Calculated properties

GaPSe4 (space group P21/c, no. 14) | r2SCAN+rVV10 | heat of formation: -0.3 eV per atom
LiPaCSe (space group R-3m) | DFT-r2SCAN | heat of formation: -1.1 eV per atom
RuZn4 (space group I4/m, no. 87) | DFT-r2SCAN | heat of formation: -0.1 eV per atom
ErFe4B (space group P6/mmm, no. 191) | DFT-r2SCAN | heat of formation: -0.2 eV per atom
YMgSn2 (space group P4/mmm, no. 123) | DFT-r2SCAN | heat of formation: -0.5 eV per atom
YNi6Si6 (space group P-4b2, no. 117) | DFT-r2SCAN | heat of formation: -0.7 eV per atom
BaCaAg (space group P21/c, no. 14) | DFT-r2SCAN | heat of formation: -0.2 eV per atom
AgCoScF6 (space group P-31c, no. 163) | r2SCAN+U | heat of formation: -2.9 eV per atom
Ca3Pd4Sn2P2 (space group P-3m1, no. 164) | DFT-r2SCAN | heat of formation: -0.9 eV per atom
CeRhSe3 (space group Pnma, no. 62) | DFT-r2SCAN | heat of formation: -1.4 eV per atom
CeMnH5 (space group Cmcm, no. 63) | DFT-r2SCAN | heat of formation: -0.4 eV per atom
AgZnIn (space group P4/nmm, no. 129) | DFT-r2SCAN | heat of formation: 0.0 eV per atom
K4LiRh3O8 (space group R-3m) | DFT-r2SCAN | heat of formation: -1.4 eV per atom
Sr3MnN3 (space group Cmcm) | DFT-r2SCAN | heat of formation: -0.9 eV per atom
Y6BiAs2Se3 (space group C2/m, no. 12) | r2SCAN+rVV10 | heat of formation: -1.8 eV per atom
AgHg2Br5 (space group Cm, no. 8) | r2SCAN+rVV10 | heat of formation: -0.5 eV per atom
Ba2Sn2Sb3 (space group C2/m, no. 12) | r2SCAN+rVV10 | heat of formation: -0.7 eV per atom
BaPdCuAl (space group R3m, no. 160) | DFT-r2SCAN | heat of formation: -0.5 eV per atom
ordered FrI0.5Cl0.5 (space group R-3m, no. 166) | r2SCAN+rVV10 | heat of formation: -1.9 eV per atom
Sc6CS3 (space group P21/c) | DFT-r2SCAN | heat of formation: -1.4 eV per atom
Mg6AgAl (space group I4/mmm, no. 139) | DFT-r2SCAN | heat of formation: 0.0 eV per atom
Ni3O4 (space group C2/m, no. 12) | r2SCAN+U | heat of formation: -1.0 eV per atom
Pt3CuZn6 (space group P21/m) | DFT-r2SCAN | heat of formation: -0.4 eV per atom
HfTi3 (space group Pmmn) | DFT-r2SCAN | heat of formation: 0.0 eV per atom
Y2Pt2Al (space group C2/c, no. 15) | DFT-r2SCAN | heat of formation: -1.2 eV per atom
Lu2CdSe4 (space group Fd-3m, no. 227) | r2SCAN+rVV10 | heat of formation: -1.7 eV per atom
Ti5FeCo4 (space group P4/mmm, no. 123) | DFT-r2SCAN | heat of formation: -0.4 eV per atom
K2H2Se (space group C2/c, no. 15) | DFT-r2SCAN | heat of formation: -0.8 eV per atom
NbCo7 (space group Fm-3m, no. 225) | DFT-r2SCAN | heat of formation: 0.1 eV per atom
Sr2MgWN4 (space group Pmmn) | DFT-r2SCAN | heat of formation: -1.1 eV per atom
Hf2Mo3Al4 (space group Fmmm, no. 69) | DFT-r2SCAN | heat of formation: -0.3 eV per atom
Zr4NiPt (space group I422, no. 97) | DFT-r2SCAN | heat of formation: -0.6 eV per atom